* CrN in P6₃/mmc, cell parameters taken from MoN: GGA-PBE (remark: doubtful) density of states within about 0.2 eV of the Fermi level 1.000 states/eV per atom
* ZrRuSi in P6̄2m, (112̄0) in-plane biaxial strain of +3%: revTPSS density of states within about 0.2 eV of the Fermi level 0.454 states/eV per atom, energy relative to the unstrained cell 30.42 meV/atom, mean in-plane stress, positive in tension 9.896 GPa
* TiPtS₄ in P3̄m1: rev-vdW-DF2 density of states within about 0.2 eV of the Fermi level 0.184 states/eV per atom
* ScNbPSe₂ in R3m, cell parameters taken from ScNbPTe₂: r2SCAN+rVV10 density of states within about 0.2 eV of the Fermi level 0.440 states/eV per atom
* PtSSe in C2/m, +4.5% biaxial strain in the (010) plane: r2SCAN+rVV10 (remark: doubtful: the result may owe much to the strain of another method's geometry) density of states within about 0.2 eV of the Fermi level 0.083 states/eV per atom
* VWC in P3m1: GGA-PBEsol density of states within about 0.2 eV of the Fermi level 0.471 states/eV per atom, mean Fermi velocity 4.893 10⁵ m/s
* ordered Zr₂AlSb₀.₅P₀.₅ in Pm, (001) in-plane biaxial strain of -1.5%: r²SCAN density of states within about 0.2 eV of the Fermi level 0.327 states/eV per atom
* InAlO₃ in Pm3̄m: WC density of states within about 0.2 eV of the Fermi level 0.236 states/eV per atom